scalar-relativistic CCSD(T) run on an isolated pair of neutral Li and Ru atoms, lowest electronic state found, relative to the separate atoms (remark: not checked against measurements) finished: interaction energy at a separation of 0.1 Å = 8970.6 eV, interaction energy at a separation of 0.125 Å = 6181.4 eV, interaction energy at a separation of 0.15 Å = 4471.8 eV, interaction energy at a separation of 0.2 Å = 2618.2 eV, interaction energy at a separation of 0.25 Å = 1700.8 eV, interaction energy at a separation of 0.3 Å = 1159.0 eV
r2SCAN run on Rh (Fm-3m), relaxed shear on the (111) plane in the [11-2] direction at a fixed hydrostatic pressure of −2 GPa, stress and strain measured from equilibrium at that pressure finished: min. phonon freq. (12.2% shear strain, small-supercell q-points, excl. Γ acoustic modes, imaginary if < 0) = 1.02 THz
HSE06 + Boltzmann transport with a constant mean free path run on ScGe2 (Cmcm), r²SCAN meta-GGA geometry, axes labelled b, a, c from longest to shortest (remark: not checked against measurements) finished: transverse orbital magnetoresistance Δρ/ρ at Bλ = 100 T nm (averaged over three axes) = 1.7 %, transverse orbital magnetoresistance Δρ/ρ at Bλ = 1000 T nm (averaged over three axes) = 38 %, orbital LMR at B × MFP = 100 T nm (mean of three axes) = 0.85 %, orbital LMR at B × MFP = 1000 T nm (mean of three axes) = 17 %
r²SCAN+rVV10//rev-vdW-DF2 run on scission of SiClF* into SiCl* and F* on the (011) face of IrSi terminated by Si (axes b < a < c) (remark: the same calculation in rev-vdW-DF2 missed its lab check) finished: intrinsic activation energy of the surface step, from the adsorbed reactant = 0.48 eV
LAK on r²SCAN geometries run on amorphous InGaZnO4, O atom (bonded to 1 In, 1 Ga and 2 Zn; 3.24 Å from the defect) at an O vacancy (charge 0; the missing O was bonded to 1 In, 1 Ga and 2 Zn; nearest metals Ga at 1.7 Å, Zn at 1.8 Å, Zn at 2.3 Å, In at 2.4 Å and Zn at 3.2 Å) (remark: such values missed their lab check; a learned potential made the glass; the sign means little, as η is near 1) finished: oxygen-17 quadrupolar coupling C_Q = 1.25 MHz
r²SCAN ΔSCF run on α-quartz GeO2 (P3121), Al on Ge's site, charge -1, atom: Ge with 4 O at 1.71 to 1.77 Å, 3.1 Å from the defect (remark: such values missed their lab check) finished: Ge 2p core-electron binding energy shift (ΔCEBE) relative to the pristine lattice = -0.92 eV, initial-state contribution to the Ge 2p core-level shift relative to the perfect crystal = -0.96 eV, final-state contribution to the Ge 2p core-level shift relative to the perfect crystal = 0.04 eV
transition-state theory on rev-vdW-DF2//r²SCAN+rVV10 run on amorphous HfO2 with 6.7×10¹⁴ OH/cm², (cyclopentadienyl)tris(dimethylamido)hafnium adsorbed on a full inhibitor layer of methanethiol (bound by MeSH + OH* → CH3S* + H2O; 3.3 per nm²), less one molecule per cell,, supercell area 1.19 nm², p_gas = 10 Pa (remark: not checked against measurements; one patch of a glass that a learned potential made; with estimated vibrations) finished: log10 of the equilibrium fractional coverage by the intact molecule at 250 °C, ignoring reactions = -6.1
r2SCAN run on IrCuAl2 (Cmme), at the r2SCAN equilibrium geometry, lattice constants ordered a < c < b finished: average Fermi velocity = 5.80 ×10⁵ m/s
DD-PBE0 run on self-trapped holes (a peroxide at charge +2) in amorphous In-Ga-Zn oxide (In:Ga:Zn = 1:1:4), on atoms within a few Å of an O site at the top of the valence band, originally bonded to Zn at 1.90 Å, Zn at 2.00 Å, Zn at 2.04 Å, Zn at 2.05 Å, Fermi level at the conduction band minimum, against the perfect film (remark: a learned potential made the glass; not checked against measurements, and a related check on crystals missed; one site in one model; includes a lasting rearrangement of the glass) finished: formation energy at charge +2 = 4.02 eV
harmonic transition-state theory on r²SCAN+rVV10//rev-vdW-DF2 run on surface reaction Al(CH3)3Cl(ads) + CoCl(ads) → Al(CH3)2Cl(ads) + Co(CH3)Cl(ads) on Al/Co-terminated CoAl(110) (remark: the same calculation in rev-vdW-DF2 missed its lab check on barriers; the energy of spin polarization is rev-vdW-DF2's; the program warned about an electronic state; the path may rise further; only an estimate, as no saddle converged; the slab's lower magnetic state isn't used) finished: log10 of the forward rate coefficient in s⁻¹ per surface site at 200 °C, for unit coverages of the reactants = 3.9, log10 of the forward rate coefficient in s⁻¹ per surface site at 300 °C, for unit coverages of the reactants = 5.3, log10 of the forward rate coefficient in s⁻¹ per surface site at 400 °C, for unit coverages of the reactants = 6.3, 300 °C reverse rate constant per site at unit coverages, log10(k/s⁻¹) = 0.0
HSE06-D3//r²SCAN+rVV10 run on BCl3/monoclinic ZrO2(-111) adsorption system, bare surface, undissociated, 0.75 molecules/nm² (remark: not checked against measurements) finished: adsorption energy (negative if bound) = -3.08 eV
RPBE//r²SCAN+rVV10 run on clean molybdenum (110) surface, reaction Mo(C6H6)2 → C12H11Mo* + H* (by C-H scission), A = 1.12 nm² per cell (remark: r2SCAN+rVV10 missed its lab check on barriers; a structure isn't fully relaxed; crowded by its periodic images) finished: energy of the transition state with respect to the separated reactants = -0.32 eV